Calculated properties

formula & case & theory & remark & result \\
\hline
amorphous Ga-Zn-O with Ga:Zn = 2:1 & O atom (of a hydroxyl; neighbours Ga at 1.91 Å (which has 4 O), Ga at 2.02 Å (4 O); H at 0.975 Å; 0.97 Å from the defect) at an O vacancy holding two H (charge +2; as one H on metal and a hydroxyl; the missing O was bonded to 3 Ga; nearest metals Ga at 1.6 Å, Ga at 2.0 Å, Ga at 2.7 Å, Ga at 3.4 Å and Ga at 3.4 Å) & DFT-r2SCAN & not checked against measurements; a learned potential made the glass; includes a lasting rearrangement of the glass; without the cell's charged background, about 0.2 eV higher per unit of positive charge; with the core hole its sign may differ & initial-state O 1s binding energy relative to the average for oxygen in the defect-free film 1.08 eV; defect-induced initial-state shift in the O 1s binding energy of the same atom 0.46 eV \\
amorphous In-Ga oxide (In:Ga = 1:1) & In atom (bonded to 6 O; 3.86 Å from the defect) at an O vacancy (charge 0; the missing O was bonded to 1 In and 2 Ga; nearest metals Ga at 1.4 Å, Ga at 1.6 Å, In at 2.6 Å, In at 3.8 Å and In at 3.9 Å) & DFT-r2SCAN & not checked against measurements; a learned potential made the glass; with the core hole its sign may differ & initial-state In 1s binding energy relative to the average for indium in the defect-free film -0.20 eV; defect-induced initial-state shift in the In 1s binding energy of the same atom -0.06 eV \\
bare NiAl(110) & Cl atom (in Cl3MoO; bonded to Mo, and to Al of the surface; Cl-Mo 2.42 Å, Cl-surface Al 2.39 Å; one of 2 alike) of reacted MoOCl4 (split into Cl3MoO (on Al and Ni) and Cl (on Al and Ni)), coverage 1.08 per nm² & PBEsol ΔSCF on r²SCAN+rVV10 geometries & its lab check passed, but had no case like this; other products may be lower & E$_{B}$(Cl 2p3/2) (E$_{F}$ = 0, calibrated to one experimental line) 199.00 eV \\
a-SiO$_{2}$ with a surface OH coverage of 4.1 per nm² & reaction O-H* + HfCl4 → O-HfCl3* + HCl at a full inhibitor layer of trimethoxy(propyl)silane (bound by Si(nPr)(OMe)3 + H* → SiC5H13O2* + CH4O; 2.8 per nm²), less one molecule per cell,, supercell area 1.45 nm², p$_{gas}$ = 10 Pa & transition-state theory on optB88-vdW//r²SCAN+rVV10 & not checked against measurements; one patch of a glass that a learned potential made; the separated products may be too high; the slab has a lower form; with estimated vibrations & base-10 logarithm of the product desorption rate constant in s⁻¹ at 250 °C 12.9 \\